Computed values

## 3-atom Rh nanocluster on the Si(100)-(2×1) surface whose dimer atoms are each terminated by one F, lowest form found, including any reaction with the surface
PBEsol results
remark: the same calculation in r2SCAN+rVV10 missed its lab check; an atom lies within the surface; may include a change of the surface itself; it reacts with the surface, and a lower structure may well be missing
energy per atom to break the cluster up completely into isolated adatoms on the surface: 0.30 eV

## Pd_5 cluster adsorbed on the α-cristobalite SiO2(101) surface at a coverage of 4.9 single silanols/nm², lowest form found, unreacted with the surface
rev-vdW-DF2 results
remark: the same calculation in r2SCAN+rVV10 missed its lab check; may include a change of the surface itself; a cluster changed between flat and heaped in this method; the flat form isn't level
energy per atom to break the cluster up completely into isolated adatoms on the surface: 0.96 eV
detachment energy of one atom to an isolated adatom: 1.40 eV
formation energy per atom relative to the bulk metal: 1.91 eV
average binding energy per atom of the supported cluster, free-atom reference (positive = bound): 2.11 eV

## cluster of 5 Cu atoms on TiN(111) where the next N layer is replaced in full by F, lowest form found, unreacted with the surface
r2SCAN+rVV10 results
remark: this method missed its lab check; an idealized termination
energy per atom to break the cluster up completely into isolated adatoms on the surface: 1.84 eV
detachment energy of one atom to an isolated adatom: 2.50 eV
formation energy per atom relative to the bulk metal: 2.08 eV
average binding energy per atom of the supported cluster, free-atom reference (positive = bound): 2.05 eV
fragmentation energy, N → 3 + 2 atoms, both fragments adsorbed: 2.43 eV